{"compound": "Lu2Ni2O7", "space_group": "Fd-3m, #227", "method": "PBEsol", "hole mass (harmonic mean over directions) [m_e]": 1.499, "shear modulus (Hill average) [GPa]": 114.1, "Young's modulus (Hill average) [GPa]": 290.8, "elastic constant C11 [GPa]": 353.3, "elastic constant C12 [GPa]": 145.0}
{"compound": "Sc2Sn2O7", "space_group": "C2/m, #12", "method": "SevenNet-0 (machine-learned potential)", "volume [Å³ per atom]": 15}
{"compound": "MgAuAg", "space_group": "I4mm", "method": "r2SCAN", "density of states within about 0.2 eV of the Fermi level [states/eV per atom]": 0.284, "mean Fermi velocity [10⁵ m/s]": 12.20}
{"compound": "Ir2AgZn5", "space_group": "I4/mmm, #139", "system": "uniaxial [100] strain of -1%", "method": "PBEsol", "volume [Å³ per atom]": 14}
{"compound": "Ga5N2PSb2", "space_group": "R3m", "method": "r2SCAN", "volume [Å³ per atom]": 20}
{"compound": "double perovskite strontium aluminum tantalate", "system": "+1.5% (110) biaxial strain", "method": "PBEsol", "median energy of the optical transitions [eV]": 8.517, "energy relative to the unstrained cell [meV/atom]": 5.744, "mean in-plane stress, positive in tension [GPa]": 5.355}
{"compound": "CH3SiNO", "space_group": "Pnma, #62", "system": "pressure: 6 GPa", "method": "MACE-MPA-0+D3(BJ) (machine-learned potential)", "lowest optical phonon at the zone centre (negative if imaginary) [cm⁻¹]": 75.85}
{"compound": "SrCaZr2O6", "space_group": "I-42m, #121", "method": "MACE-MPA-0 (machine-learned potential)", "volume [Å³ per atom]": 14}